La5Pb4 (Pnma, #62), (001) slab; DFT-r2SCAN; work function: 2.57 eV
Sc5Pb3 (P63/mcm), (0001) surface; r2SCAN+rVV10; work function: 3.18 eV
Hf4Ru5In (P4/mmm, #123), (001) slab; DFT-r2SCAN; work function: 4.27 eV
ZrTi2N (P6_3/mmc, #194), (10-12) slab; DFT-r2SCAN; work function: 3.71 eV
MoPd4 (R-3m, #166), (0001) slab; r2SCAN+rVV10; work function: 5.44 eV
RhTe2 (Pa-3, #205), (100) slab; DFT-r2SCAN; work function: 4.57 eV
Ti2ReIn (Fm-3m, #225), (110) slab; DFT-r2SCAN; work function: 4.56 eV
Tm2AlSi2 (Immm, #71), (121) slab; DFT-r2SCAN; work function: 3.56 eV